First-principles data

According to r2SCAN+rVV10, RbMgBi in P4/nmm has a shear modulus of 12.8 GPa and a Young's modulus of 32.3 GPa.
According to r2SCAN+rVV10, trigonal BaBi2O6 in P-31m, trigonal has a shear modulus of 33 GPa and a Young's modulus of 86 GPa.
According to DFT-r2SCAN, orthorhombic EuZrS3 in Pnma, orthorhombic has a shear modulus of 39 GPa and a Young's modulus of 100 GPa.
At the r2SCAN+rVV10 level, Ag2HgO2 in P41212 shows a shear modulus of 16 GPa and a Young's modulus of 44 GPa.
At the DFT-r2SCAN level, orthorhombic Li2MnO3 in Immm, orthorhombic shows a shear modulus of 101 GPa and a Young's modulus of 243 GPa.
At the DFT-r2SCAN level, trigonal Li2ZrP2 in P-3m1, trigonal shows a shear modulus of 53.8 GPa and a Young's modulus of 128 GPa.
According to DFT-r2SCAN, MgTa2S4 in C2/m has a shear modulus of 54 GPa and a Young's modulus of 135 GPa.
According to r2SCAN+rVV10, orthorhombic GdAg2 in Imma, orthorhombic has a shear modulus of 21 GPa and a Young's modulus of 58 GPa.